* bare cobalt(0001), (ethylcyclopentadienyl)(pyrrolyl)ruthenium adsorbed, lateral cell area: 0.84 nm²: r²SCAN+rVV10 (remark: crowded by its periodic images; the adsorbed molecule has a nearly broken bond) shortest distance from the molecule's Ru to the surface's Co 2.41 Å, shortest distance from the molecule's N to the surface's Co 1.99 Å, shortest distance from the molecule's C to the surface's Co 2.14 Å, maximum Ru-C bond elongation upon adsorption 97 %, Bader charge of the adsorbate -0.58 e